Computed values

polar orthorhombic (Pca21) Hf0.75Zr0.25O2 with Mg on 3.12% of the cation sites and compensating vacancies on 1.56% of the O sites, stress-free, one quasi-random Hf23Zr8MgO63 cell, single domain, axis 1 the long one and 3 along the polarization as counted from fluorite by DFT-r2SCAN (remark: not checked against measurements) => piezoelectric constant e33 -1.18 C/m², piezoelectric constant e31 -1.69 C/m², piezoelectric constant e32 -1.50 C/m², piezoelectric constant e15 -0.28 C/m², piezoelectric constant e24 0.63 C/m²
HfO₂:(Al,H) in the polar Pca2₁ phase, 3.12% cation-site Al and 1.56% anion-site H, zero stress, single Hf₃₁AlO₆₃H SQS, single domain, axis 1 ∥ long axis, axis 3 ∥ P (fluorite reference) by DFT (LDA) (remark: not checked against measurements) => piezoelectric constant e33 -1.59 C/m², piezoelectric constant e31 -1.34 C/m², piezoelectric constant e32 -1.40 C/m², piezoelectric constant e15 -0.18 C/m², piezoelectric constant e24 0.71 C/m²
Hf₀.₅Zr₀.₅O₂:(Sc,H) in the polar Pca2₁ phase, 6.25% cation-site Sc and 3.12% anion-site H, zero stress, single Hf₁₅Zr₁₅Sc₂O₆₂H₂ SQS, single domain, axis 1 ∥ long axis, axis 3 ∥ P (fluorite reference) by DFT-PBEsol (remark: not checked against measurements) => piezoelectric constant e33 -1.29 C/m², piezoelectric constant e31 -1.41 C/m², piezoelectric constant e32 -1.50 C/m², piezoelectric constant e15 -0.23 C/m², piezoelectric constant e24 0.64 C/m²
polar orthorhombic (Pca2_1) Hf₀.₅Zr₀.₅O₂, La on 6.25% of cation sites, Y on 6.25% of cation sites, compensating O vacancies on 3.12% of O sites, zero stress, single Hf₁₄Zr₁₄La₂Y₂O₆₂ SQS, single domain, axis 1 ∥ long axis, axis 3 ∥ P (fluorite reference) by DFT-PBEsol (remark: not checked against measurements) => piezoelectric constant e33 -0.88 C/m², piezoelectric constant e31 -0.48 C/m², piezoelectric constant e32 -0.93 C/m², piezoelectric constant e15 0.13 C/m², piezoelectric constant e24 0.74 C/m²
Pca2₁ ZrO₂ with 6.25% Sn on the cation sites, (111)-oriented film, ε = 0% (biaxial), one Zr₃₀Sn₂O₆₄ special quasirandom structure, monodomain, x1 along the long cell axis, x3 along P referenced to fluorite by DFT-r2SCAN (remark: not checked against measurements) => piezoelectric constant e33 -2.06 C/m², piezoelectric constant e31 -2.95 C/m², piezoelectric constant e32 -2.30 C/m², piezoelectric constant e15 -0.44 C/m², piezoelectric constant e24 0.60 C/m²
Tb-substituted polar orthorhombic HfO₂ with Tb on 6.25% of cation sites and 1.56% of the O sites vacant to compensate it, zero stress, single Hf₃₀Tb₂O₆₃ SQS, single domain, axis 1 ∥ long axis, axis 3 ∥ P (fluorite reference) by DFT-HSE06 (remark: not checked against measurements) => piezoelectric constant e33 -1.25 C/m², piezoelectric constant e31 -1.67 C/m², piezoelectric constant e32 -1.37 C/m², piezoelectric constant e15 -0.28 C/m², piezoelectric constant e24 0.51 C/m²
Hf₀.₅Zr₀.₅O₂:(Al,Cl) in the polar Pca2₁ phase, 6.25% cation-site Al and 3.12% anion-site Cl, zero stress, single Hf₁₅Zr₁₅Al₂O₆₂Cl₂ SQS, single domain, axis 1 ∥ long axis, axis 3 ∥ P (fluorite reference) by r2SCAN+rVV10 (remark: not checked against measurements) => piezoelectric constant e33 -1.90 C/m², piezoelectric constant e31 -2.67 C/m², piezoelectric constant e32 -2.10 C/m², piezoelectric constant e15 -0.47 C/m², piezoelectric constant e24 0.48 C/m²
polar orthorhombic (Pca21) ZrO2 with Ho on 12.5% of the cation sites and compensating vacancies on 3.12% of the O sites, stress-free, one quasi-random Zr28Ho4O62 cell, single domain, axis 1 the long one and 3 along the polarization as counted from fluorite by DFT-PBEsol (remark: not checked against measurements; a more distorted form of the stress-free polar phase is lower) => piezoelectric constant e33 -1.01 C/m², piezoelectric constant e31 -0.35 C/m², piezoelectric constant e32 -1.17 C/m², piezoelectric constant e15 0.02 C/m², piezoelectric constant e24 0.81 C/m²